Computed values

* amorphous In-Ga-Zn oxide (In:Ga:Zn = 1:1:4), Zn atom (bonded to 4 O; 3.82 Å from the defect) at interstitial H (charge -1; as a hydroxyl; nearest metals Zn at 2.5 Å, Zn at 2.7 Å, Zn at 2.8 Å, Zn at 2.8 Å and Ga at 3.0 Å): r2SCAN (remark: such values missed their lab check; a learned potential made the glass; metals trap two of the electrons, and in HSE06 such forms are almost never as stable as charge +1) ⁶⁷Zn quadrupolar coupling constant C_Q 16.1 MHz, quadrupole asymmetry parameter η 0.86